Computed values

Compound & System & Functional & Remark & Si vacancy formation energy [eV] & Si self-interstitial formation energy [eV] \\
\hline
Si self-diffusion along the Σ5 (210)[001] symmetric tilt grain boundary in diamond-cubic Si & charge 0 & DFT-r2SCAN & not checked against measurements & 2.13 & 2.81 \\